Simulation summary

When BaSc2O4 in Fd-3m, no. 227 is calculated with r2SCAN, the mean Bader charge (Ba) is 1.51 e, the mean Bader charge (Sc) is 2.09 e and the mean Bader charge (O) is -1.42 e. When SbICl6 in P-1 is calculated with r²SCAN+rVV10, the mean Bader charge (Sb) is 2.30 e, the mean Bader charge (I) is 0.46 e and the mean Bader charge (Cl) is -0.46 e. When Li3OsO4 in P2/c, no. 13 is calculated with r2SCAN, the mean Bader charge (Li) is 0.90 e, the mean Bader charge (Os) is 2.25 e and the mean Bader charge (O) is -1.24 e. We ran r2SCAN on Ba2Pt5Au5 in Pmmm, no. 47 and found that its mean Bader charge (Ba) is 1.41 e, its mean Bader charge (Pt) is -0.34 e and its mean Bader charge (Au) is -0.23 e. When FrNbS3 in Pnma, no. 62 is calculated with r²SCAN+rVV10, the mean Bader charge (Fr) is 0.85 e, the mean Bader charge (Nb) is 1.97 e and the mean Bader charge (S) is -0.94 e. When V6Cr5Si in Immm is calculated with r2SCAN, the mean Bader charge (V) is 0.54 e, the mean Bader charge (Cr) is -0.39 e and the mean Bader charge (Si) is -1.31 e. When Co2Nb2O7 in C2/m is calculated with r²SCAN+U, the mean Bader charge (Co) is 1.46 e, the mean Bader charge (Nb) is 2.79 e and the mean Bader charge (O) is -1.21 e. When WPd8 in I4/mmm, no. 139 is calculated with r2SCAN, the mean Bader charge (W) is 1.28 e and the mean Bader charge (Pd) is -0.16 e. We ran r2SCAN on HfNbSn in I4mm, no. 107 and found that its mean Bader charge (Hf) is 0.95 e, its mean Bader charge (Nb) is -0.04 e and its mean Bader charge (Sn) is -0.90 e. We ran r2SCAN on Cs3CmSb2O6 in P-3m1, no. 164 and found that its mean Bader charge (Cs) is 0.82 e, its mean Bader charge (Cm) is 2.19 e, its mean Bader charge (Sb) is 1.70 e and its mean Bader charge (O) is -1.34 e. When HgCr2O7 in P3_2, no. 145 is calculated with r²SCAN+rVV10, the mean Bader charge (Hg) is 1.27 e, the mean Bader charge (Cr) is 2.20 e and the mean Bader charge (O) is -0.81 e. When Y3AgSnS7 in P6_3, no. 173 is calculated with r2SCAN, the mean Bader charge (Ag) is 0.31 e, the mean Bader charge (Y) is 2.06 e, the mean Bader charge (Sn) is 1.62 e and the mean Bader charge (S) is -1.16 e. We ran r2SCAN on ordered AgGa1.5Al0.5 in C2/m, no. 12 and found that its mean Bader charge (Ag) is -0.27 e, its mean Bader charge (Ga) is -0.16 e and its mean Bader charge (Al) is 1.02 e. We ran r2SCAN on LiSrB9O15 in R3c and found that its mean Bader charge (Li) is 0.92 e, its mean Bader charge (Sr) is 1.76 e, its mean Bader charge (B) is 2.43 e and its mean Bader charge (O) is -1.64 e. We ran r2SCAN on CePdCuGe2 in I-4m2, no. 119 and found that its mean Bader charge (Ce) is 1.56 e, its mean Bader charge (Pd) is -0.68 e, its mean Bader charge (Cu) is -0.09 e and its mean Bader charge (Ge) is -0.39 e. We ran r2SCAN on ScZr2Fe3 in P4/mmm, no. 123 and found that its mean Bader charge (Sc) is 1.39 e, its mean Bader charge (Zr) is 1.18 e and its mean Bader charge (Fe) is -1.25 e. When HoFe2Ge2 in I4/mmm, no. 139 is calculated with r2SCAN, the mean Bader charge (Ho) is 1.59 e, the mean Bader charge (Fe) is 0.17 e and the mean Bader charge (Ge) is -0.97 e. We ran r2SCAN on NaSrLaH6 in P3, no. 143 and found that its mean Bader charge (Na) is 0.85 e, its mean Bader charge (Sr) is 1.49 e, its mean Bader charge (La) is 1.85 e and its mean Bader charge (H) is -0.70 e. We ran r2SCAN on Ba2Au3InSn4 in P-4m2, no. 115 and found that its mean Bader charge (Ba) is 1.31 e, its mean Bader charge (Au) is -1.03 e, its mean Bader charge (In) is 0.09 e and its mean Bader charge (Sn) is 0.10 e. We ran r2SCAN on NaGaTeO5 in C2/c, no. 15 and found that its mean Bader charge (Na) is 0.90 e, its mean Bader charge (Ga) is 1.99 e, its mean Bader charge (Te) is 3.52 e and its mean Bader charge (O) is -1.28 e. We ran r2SCAN on CaB2C2 in I4/mcm and found that its mean Bader charge (Ca) is 1.48 e, its mean Bader charge (B) is 1.86 e and its mean Bader charge (C) is -2.60 e. When ZrRuGe in Ima2 is calculated with r2SCAN, the mean Bader charge (Zr) is 1.62 e, the mean Bader charge (Ru) is -0.80 e and the mean Bader charge (Ge) is -0.82 e. When NH4VO3 in Pbcm, no. 57 is calculated with r²SCAN+rVV10, the mean Bader charge (N) is -1.19 e, the mean Bader charge (H) is 0.51 e, the mean Bader charge (V) is 2.25 e and the mean Bader charge (O) is -1.03 e. We ran r2SCAN on Ca3Cu2In4 in C2/m, no. 12 and found that its mean Bader charge (Ca) is 1.36 e, its mean Bader charge (Cu) is -0.67 e and its mean Bader charge (In) is -0.69 e. We ran r²SCAN+rVV10 on C15H11FO in Cc, no. 9 and found that its mean Bader charge (C) is 0.07 e, its mean Bader charge (H) is 0.08 e, its mean Bader charge (O) is -1.19 e and its mean Bader charge (F) is -0.70 e. When Ca3NiCu2Al6 in R-3m, no. 166 is calculated with r2SCAN, the mean Bader charge (Ca) is 1.30 e, the mean Bader charge (Ni) is -1.45 e, the mean Bader charge (Cu) is -1.62 e and the mean Bader charge (Al) is 0.13 e. When La6RuAu2 in P2_1/c, no. 14 is calculated with r2SCAN, the mean Bader charge (La) is 0.95 e, the mean Bader charge (Ru) is -1.80 e and the mean Bader charge (Au) is -1.96 e. When Zr2Cu2Au in P4/mbm, no. 127 is calculated with r2SCAN, the mean Bader charge (Zr) is 1.64 e, the mean Bader charge (Cu) is -0.98 e and the mean Bader charge (Au) is -1.32 e. When MgAu4In in Cmmm, no. 65 is calculated with r2SCAN, the mean Bader charge (Mg) is 1.65 e, the mean Bader charge (Au) is -0.64 e and the mean Bader charge (In) is 0.90 e. When Ca3F7 in C2/m, no. 12 is calculated with r2SCAN, the mean Bader charge (Ca) is 1.70 e and the mean Bader charge (F) is -0.73 e. We ran r2SCAN on Na3Cr2USe6 in C2/m, no. 12 and found that its mean Bader charge (Na) is 0.85 e, its mean Bader charge (Cr) is 1.24 e, its mean Bader charge (U) is 1.92 e and its mean Bader charge (Se) is -1.16 e. We ran r2SCAN on NaTl3(SeO4)2 in P-3m1, no. 164 and found that its mean Bader charge (Na) is 0.91 e, its mean Bader charge (Tl) is 0.83 e, its mean Bader charge (Se) is 2.93 e and its mean Bader charge (O) is -1.16 e.